Calculations on a surface Ni atom (bonded to 5 Si, and to Ni of the adsorbate; 0.1 Å below the adsorbate-free surface's top heavy atom) beside reacted Ni(CO)4 (split into C3NiO3 (on Ni and Si) and CO (on Ni)) on bare NiSi(010), in the setting Pnma, whose b is the shortest axis (coverage 0.89 per nm²) with RPBE ΔSCF on r2SCAN+rVV10 geometries (remark: its lab check passed, but had no case like this; the thin slab distorts; the surface is metastable, as it has a lower form; its calibration, in a metal, may not carry over; other products may be lower) yield a core-level Ni 2p3/2 binding energy (from the Fermi level, calibrated to one measured line) of 852.97 eV.
With PBEsol ΔSCF on r2SCAN+rVV10 geometries, we obtain for a surface Ni atom (bonded to H, 6 Al and 4 Ni, and to Si of the adsorbate; level with the adsorbate-free surface's top heavy atom; one of 2 alike) beside intact adsorbed SiH3(NMe2) on clean (110) surface of NiAl (surface concentration Γ = 1.08 nm⁻²) (remark: its lab check passed, but had no case like this) a core-level Ni 2p3/2 binding energy (from the Fermi level, calibrated to one measured line) of 853.35 eV and a core-level Ni 2p3/2 binding-energy shift (relative to the substrate's own line) of 0.48 eV.